DFT results

crystal  system  theory  remark  result
reaction Rh(acac)3* → Rh(CH3C(O)CHC(CH2)O)(acac)2* + H* on Rh(111) precovered with 10.2 Si per nm²  1.57 nm² cell, acac: acetylacetonate  RPBE//rev-vdW-DF2  the barrier may be too high, as the path starts above the reactants' lowest state; the surface itself rearranges  energy of the transition state relative to the gas-phase reactant 2.23 eV; energy of the transition state less that on the clean surface, both relative to the gas 0.18 eV
SiF₂I₂(ads) → SiF₂I(ads) + I(ads) on Si-terminated RhSi(011) (MnP type, axes b < a < c)  -  RPBE//rev-vdW-DF2  -  energy of the transition state relative to the gas-phase reactant 0.51 eV